Simulation summary

Formula	Case	Theory	Remark	gas-phase electronic contribution to the activation free energy at 25 °C [kJ/mol]	Continuum solvation contribution to the Gibbs energy of activation at 25 °C [kJ/mol]	ΔZPE term of the free-energy barrier ΔG‡ at 25 °C [kJ/mol]	Thermal enthalpy contribution to the Gibbs free energy of activation at 25 °C [kJ/mol]	Entropic contribution (−TΔS‡) to the Gibbs free energy of activation at 25 °C [kJ/mol]
HF-induced splitting of Si(OH)F₂-OSiH₃ (SiO₂ model cluster) at its Si–O bond under aqueous conditions	1 further explicit water, etchant at 1 mol/L, associative path	ωB97M-V/SMD//B3LYP-D4	this method missed its lab check	36.5	-42.9	9.7	-3.6	50.6